DFT results

| formula | symmetry | method | remark | result |
|---|---|---|---|---|
| CaBiCr2O8 | F222 | r2SCAN+U | - | d ln μ/d ln V of the magnetic moment μ 0.72; hydrostatic bulk modulus 96.8 GPa |
| Ta2FeAl3 | P63/mmc, #194 | r2SCAN | - | largest sphere-integrated spin magnetic moment 2.19 μB; average spin splitting within 1 eV below the valence band maximum 0.044 eV; splitting between spin-up and spin-down bands averaged over the bottom 1 eV of empty states 0.054 eV; maximum current spin polarization 0.0 %; stabilization energy of the best altermagnetic state over the best competing magnetic state 33 meV per magnetic atom |
| WIr2Pt | Ama2 | r2SCAN | - | worst-axis ρ0λ 19.3 ×10⁻¹⁶ Ω m² |
| C12H8O2N4 | C2/m, #12 | r2SCAN+rVV10 shifted to the HSE06 gap | - | refractive index n (λ → ∞) 2.03; electronic part of the relative permittivity (εel) 4.10; 589 nm refractive index 2.28; optical birefringence (λ → ∞) 0.901; 589 nm birefringence 1.333; optical absorption edge at 1 μm⁻¹ (direct transitions only) 2.37 eV |
| BaGa2Sn6 | P4/mmm | r2SCAN | - | density of states at the Fermi level 0.45 per eV per atom |
| KInPaCl6 | P-31c, #163 | r2SCAN+rVV10 | - | mean atomic volume 33.5 A^3/atom |
| Co7Ni5 | Pmm2, #25 | r2SCAN | - | d ln μ/d ln V of the magnetic moment μ 0.54; hydrostatic bulk modulus 217 GPa |
| Sr2La4As3O2 | I4/mmm | r2SCAN+rVV10 | - | bulk modulus B0 69 GPa |
| ZrSnTe | P4/nmm | HSE06 | - | calculated band gap 0.00 eV |
| Ba2Pd3In6 | P-62m | r2SCAN | - | imaginary part of the interband dielectric function at 3 eV 8.6; imaginary part of the interband dielectric function at 5 eV 4.6 |
| BaSrBi | P4/nmm | r2SCAN+rVV10 | - | Drude plasma frequency 0.24 eV; rms electron group velocity at EF 1.94 ×10⁵ m/s; lowest Drude plasma frequency 0.16 eV; highest plasma frequency ωp in any direction 0.27 eV |
| MgAg5In2 | I4/mmm, #139 | r2SCAN | metallic, and in good metals electrons carry most of the heat | B/G ratio 4.56; longitudinal sound velocity vL 3.49 km s⁻¹; transverse speed of sound 1.44 km s⁻¹; average sound velocity 1.63 km s⁻¹; θ_Debye 183 K; minimum lattice thermal conductivity 0.50 W/mK |
| Sr2CaAs2 | Ibam, #72 | r2SCAN+rVV10 | - | splitting of the top two valence bands 0.08 eV |
| La6Zn5Sn | Cmmm | r2SCAN | - | average Bader volume of La 25.8 Å3; average Bader volume of Zn 27.4 Å3; average Bader volume of Sn 37.5 Å3 |
| CuSe6F2 | P-1, #2 | r2SCAN+rVV10 | - | effective hole mass along a direction 19 degrees from the crystallographic b axis 0.93 m_e; effective hole mass along a direction tilted 14° from the normal to the b–c plane 3.6 m_e; hole effective mass at 15° from the c* axis 4.5 m_e |
| Sc2Rh3Si5 | Ibam, #72 | r2SCAN | - | real part of the dielectric constant at a wavelength of 633 nm 4.0; ε″(633 nm) 15 |